First-principles data

r2SCAN predicts that ordered Tl$_{2}$Cd$_{0.5}$Hg$_{0.5}$S$_{2}$ (No. 10) has a transverse speed of sound in a polycrystal of 0.908 km/s and an elastic Debye temperature of 99.18 K.